Calculated properties

| Compound | Symmetry | Case | Functional | Remark | Result |
|---|---|---|---|---|---|
| monoclinic HfO2 | - | sulfur–hydrogen complex (S_O–H_i), lowest-energy configuration for each charge state | DFT (r2SCAN) | not checked against measurements | (3+/1+) transition level above the valence band 1.03 eV; dε(+3/+1)/dP, referenced to the VBM -15 meV/GPa; pressure derivative of the (+3/+1) level depth below the conduction-band minimum 21 meV/GPa |
| sphalerite-type CdTe | - | zinc interstitial (Zn_i) | hybrid DFT (HSE06) | a lower state may be missing; spin-orbit coupling matters here, and is left out; this method missed its lab check | (2+/0) transition level above the valence band 1.27 eV; (2+/0) transition level below the conduction band 0.31 eV |
| interstitial Ir in a-C:H (36 at.% H) | - | average of the lowest-energy sites of the cells | DFT (r2SCAN) | not checked against measurements; the glass is a bond-switching model; charge or spin leaves the guest in some cells; inside a band | (1+/0) donor level above the valence band -0.02 eV |
| monoclinic Ga2O3 | - | sulfur–vacancy complex (S_O–v_Ga), mean bond lengths 1.84 Å to the 4 O neighbours of the Ga site and 1.91 Å to the 3 Ga neighbours of the O site, net magnetization 1 μB at charge -2 and 0 μB at charge -3 | DD-r²SCAN | one charge is never the lowest (negative U) | (2-/3-) triple acceptor level above the valence band 3.71 eV; (2-/3-) triple acceptor level below the conduction band 1.84 eV |
| YAl3N4 | Cm | Ce on Al's site, an ordered alloy, on the 2a site with 4 N neighbours at a mean 1.96 Å | hybrid DFT (HSE06) | less sure for a partly filled d or f shell; the host's gap may be too narrow; not checked against measurements | (1+/0) donor level above the valence band 1.59 eV; (1+/0) donor level below the conduction band 2.14 eV |
| monoclinic GaAl7N8 | No. 8 | substitutional potassium on the aluminum site (K_Al), ordered compound, not a random alloy, Wyckoff site 2a, 4 × N at d_avg = 1.90 Å | hybrid DFT (HSE06) | the host's gap may be too narrow | (2+/1+) double donor level above the valence band 0.49 eV; (2+/1+) double donor level below the conduction band 4.74 eV; (1+/0) donor level above the valence band 0.97 eV; (1+/0) donor level below the conduction band 4.26 eV |
| zircon (ZrSiO4) | - | yttrium–hydrogen complex (Y_Zr–H_i), lowest-energy configuration for each charge state | DD-r²SCAN | the pair may not be bound; not checked against measurements | (0/2-) transition level above the valence band 5.84 eV; dε(0/-2)/dP, referenced to the VBM 5 meV/GPa; pressure derivative of the (0/-2) level depth below the conduction-band minimum 22 meV/GPa |
| cubic Al8SbAs7 | No. 216 | molybdenum interstitial (Mo_i), ordered phase of the alloy | DD-RSH-CAM | a lower state may be missing; less sure for a partly filled d or f shell; this method missed its lab check | (2+/1+) double donor level above the valence band 0.34 eV; (2+/1+) double donor level below the conduction band 1.44 eV; (1+/0) donor level above the valence band 1.02 eV; (1+/0) donor level below the conduction band 0.76 eV |
| one Cd interstitial in porous carbon-doped oxide (SiCOH) with a methyl-to-Si ratio of 2/3 | - | average of the lowest-energy sites of the cells | r²SCAN+rVV10 on r²SCAN geometries | not checked against measurements; the glass is a bond-switching model | (2+/1+) double donor level above the valence band 1.56 eV; (1+/0) donor level above the valence band 2.04 eV |
| quartz (SiO2) | No. 154 | carbon–sodium complex (C_Si–Na_i), lowest-energy configuration for each charge state | DD-r²SCAN | not checked against measurements | (1+/0) donor level above the valence band 7.42 eV; dε(+1/0)/dP, referenced to the VBM 190 meV/GPa; pressure derivative of the (+1/0) level depth below the conduction-band minimum -61 meV/GPa |
| Dy2O3 | Ia-3 | Se on O's site | DD-RSH-CAM | an unsure finite-size correction; the carriers may be the host's own; a charge may not be stable; the host's gap may be too wide; 4f levels left out | (6+/4+) transition level above the valence band 1.53 eV; (6+/4+) transition level below the conduction band 5.20 eV |
| zinc-blende InP | - | cadmium–vacancy complex (Cd_In–v_P), lowest-energy configuration for each charge state | DD-r²SCAN | - | (2+/0) transition level above the valence band 0.43 eV; dε(+2/0)/dP, referenced to the VBM -105 meV/GPa; pressure derivative of the (+2/0) level depth below the conduction-band minimum 193 meV/GPa |
| substitutional Zr on the B site (Zr_B) in freestanding monolayer h-BN | - | - | rev-vdW-DF2 | such values missed their lab check | (1+/0) donor level above the valence band 1.47 eV; defect level ε(+1/0) with respect to the vacuum level -4.51 eV |
| α-Si3N4 | P31c | Gd on Si's site, on the 6c site with 4 N neighbours at a mean 1.74 Å | hybrid DFT (HSE06) | a charge may not be stable; an unsure finite-size correction; the carriers may be the host's own; the host's gap may be too narrow; not checked against measurements; 4f levels left out | (3-/5-) transition level above the valence band 6.08 eV; (3-/5-) transition level below the conduction band 0.05 eV |
| wurtzite AlN | No. 186 | substitutional tungsten on the aluminum site (W_Al), overall spin moment 3 μB when the defect charge is 0, 4 μB when it is -1 | DD-r²SCAN | the spin is unsure | (0/1-) acceptor level above the valence band 5.05 eV; (0/1-) acceptor level below the conduction band 1.60 eV |
| rutile GeO2 | - | substitutional nitrogen on the oxygen site (N_O), spin state with total moment 1 μB for defect charge +2 and 0 μB for defect charge +1, metastable form of the defect at charge +2 | DFT (r2SCAN) | one charge is never the lowest (negative U); one charge would lose its carrier to a band; this method missed its lab check | (2+/1+) double donor level above the valence band -0.39 eV; (2+/1+) double donor level below the conduction band 2.89 eV |
| 4H-SiC | No. 186 | gallium–vacancy complex (Ga_Si–v_C), lowest-energy configuration for each charge state | DD-r²SCAN | not checked against measurements | (0/1-) acceptor level above the valence band 2.72 eV; dε(0/-1)/dP, referenced to the VBM -2 meV/GPa; pressure derivative of the (0/-1) level depth below the conduction-band minimum 6 meV/GPa |
| InAl3As4 | P-43m | Nb on In's site, an ordered alloy | r²SCAN with HSE06 band edges | less sure for a partly filled d or f shell; a charge may not be stable | (2+/1+) double donor level above the valence band 0.26 eV; (2+/1+) double donor level below the conduction band 1.89 eV |
| orthorhombic Si2CN4 | No. 41 | substitutional indium on the carbon site (In_C) | DD-RSH-CAM | this method missed its lab check | (0/1-) acceptor level above the valence band 2.74 eV; (0/1-) acceptor level below the conduction band 4.72 eV |
| rutile SnO2 | P42/mnm | Fe on Sn's site, net spin 4 μB at charge 0 and 5 μB at charge -1 | DD-r²SCAN | - | (0/1-) acceptor level above the valence band 1.14 eV; (0/1-) acceptor level below the conduction band 2.85 eV |
| Cr on Mo's site in free-standing monolayer MoSSe (Janus 2H) | - | - | rev-vdW-DF2 | its spin or shape changed in this method; such values missed their lab check | (0/1-) acceptor level above the valence band 1.70 eV; (0/1-) acceptor level below the conduction band -0.09 eV; defect level ε(0/-1) with respect to the vacuum level -4.16 eV |
| MgAl2O4 spinel | No. 227 | platinum interstitial (Pt_i) | G0W0@r²SCAN + r²SCAN relaxation energies | a lower state may be missing; spin-orbit coupling matters here, and is left out; less sure for a partly filled d or f shell; the host's gap may be too narrow; the guest may have taken a host atom's site; not converged with the cell's size; not checked against measurements | (0/2-) transition level above the valence band 6.59 eV |
| cubic MgZn3Se4 | No. 215 | substitutional platinum on the zinc site (Pt_Zn), ordered phase of the alloy | hybrid DFT (HSE06) | spin-orbit coupling matters here, and is left out; less sure for a partly filled d or f shell; a charge may not be stable; the host's gap may be too narrow | (1-/2-) double acceptor level above the valence band 2.46 eV; (1-/2-) double acceptor level below the conduction band 0.18 eV |
| Os on Pt's site in free-standing monolayer 1T-PtS2 | - | - | r²SCAN+rVV10+SOC | such values missed their lab check | (1+/0) donor level above the valence band 0.15 eV; (1+/0) donor level below the conduction band 1.86 eV; defect level ε(+1/0) with respect to the vacuum level -6.45 eV; (0/1-) acceptor level above the valence band 1.41 eV; (0/1-) acceptor level below the conduction band 0.60 eV; defect level ε(0/-1) with respect to the vacuum level -5.19 eV |